4H-silicon carbide (P6_3mc, no. 186), pair made of boron replacing carbon and oxygen in an interstitial position (B(C)–O(i)), 4H polytype, charge 0, spin 1/2, on the hexagonal site of C, about Cs symmetry, nucleus: C with 4 Si at 1.88 to 1.91 Å, 2.92 Å from the atom with the most spin / hybrid DFT (HSE06) (remark: this charge is never the stable one) / isotropic ¹³C hyperfine coupling a: 89.4 MHz / axial ¹³C hyperfine coupling b (A∥ = a + 2b): 9.85 MHz / net spin on the atom (in its Voronoi cell): 0.110 electrons / net s spin on the atom (in its PAW sphere): 0.014 electrons / net p spin on the atom (in its PAW sphere): 0.054 electrons
diamond (carbon), arsenic at a substitutional site (AsC), charge 0, spin 1/2, about C3v symmetry, nucleus: C with 4 C at 1.54 to 1.56 Å, 2.96 Å from the atom with the most spin, mean of 3 alike / PBEsol on HSE06 geometries (remark: the cell is far too small for this state) / isotropic ¹³C hyperfine coupling a: 39.6 MHz / axial ¹³C hyperfine coupling b (A∥ = a + 2b): 0.72 MHz / net spin on the atom (in its Voronoi cell): 0.012 electrons
β-gallium(III) oxide, carbon replacing oxygen (CO), charge +1, spin 1/2, on the O site with 3 Ga at a mean 1.87 Å, about Cs symmetry, nucleus: C with 1 O at 1.45 Å and 3 Ga at 1.97 to 2.27 Å, part of the defect and with the most spin / PBEsol on HSE06 geometries (remark: this charge is never the stable one) / isotropic ¹³C hyperfine coupling a: 74.8 MHz / axial ¹³C hyperfine coupling b (A∥ = a + 2b): 53.6 MHz / net spin on the atom (in its Voronoi cell): 0.542 electrons
diamond cubic silicon, pair made of carbon at a substitutional site and nitrogen at a substitutional site (CSi–NSi), charge 0, spin 1/2, about C3v symmetry, nucleus: C with 3 Si at 1.90 Å, part of the defect and with the most spin / PBEsol on HSE06 geometries (remark: sensitive to the k-mesh; rough, as it's sensitive to the k-mesh) / isotropic ¹³C hyperfine coupling a: 19.9 MHz / axial ¹³C hyperfine coupling b (A∥ = a + 2b): 14.7 MHz
alpha-quartz silica, pair made of carbon replacing oxygen and carbon replacing oxygen (CO–CO), charge +1, spin 1/2, about C1 symmetry, nucleus: C with 1 C at 1.30 Å and 2 Si at 1.87 Å, part of the defect and with the most spin / DD-PBE0 on HSE06 geometries (remark: this charge is never the stable one) / isotropic ¹³C hyperfine coupling a: 7.33 MHz / axial ¹³C hyperfine coupling b (A∥ = a + 2b): 35.7 MHz / net spin on the atom (in its Voronoi cell): 0.357 electrons
alpha-aluminum oxide (R-3c, no. 167), pair made of carbon replacing aluminum and an oxygen interstitial (C(Al)–O(i)), charge +2, spin 1/2, about C1 symmetry, nucleus: C with 4 O at 1.37 to 1.41 Å, part of the defect, 2.83 Å from the atom with the most spin / r2SCAN on HSE06 geometries (remark: in a test radical the isotropic part was over 25% off the all-electron value) / isotropic ¹³C hyperfine coupling a: -3.92 MHz / axial ¹³C hyperfine coupling b (A∥ = a + 2b): 1.03 MHz
polar orthorhombic hafnia (Pca2_1, no. 29), pair made of carbon replacing oxygen and an oxygen vacancy (CO–VO), charge -1, spin 1/2, on the O site with 3 Hf at a mean 2.10 Å and the O site with 4 Hf at a mean 2.18 Å, about C1 symmetry, nucleus: C with 4 Hf at 2.08 to 2.17 Å, part of the defect, 4.42 Å from the atom with the most spin / hybrid DFT (HSE06) (remark: this charge is never the stable one; the electron may be partly the host's own) / isotropic ¹³C hyperfine coupling a: 11.5 MHz / axial ¹³C hyperfine coupling b (A∥ = a + 2b): 5.35 MHz / net spin on the atom (in its Voronoi cell): 0.068 electrons / net s spin on the atom (in its PAW sphere): 0.002 electrons / net p spin on the atom (in its PAW sphere): 0.026 electrons
beta-Si3N4 (P63/m), C on Si's site next to O on N's site, charge 0, spin 1/2, on the N site with 3 Si at a mean 1.73 Å, about Cs symmetry, nucleus: C with 3 N at 1.44 to 1.46 Å, part of the defect and with the most spin / r2SCAN on HSE06 geometries (remark: in a test radical the isotropic part was over 25% off the all-electron value) / isotropic ¹³C hyperfine coupling a: 257 MHz / axial ¹³C hyperfine coupling b (A∥ = a + 2b): 77.8 MHz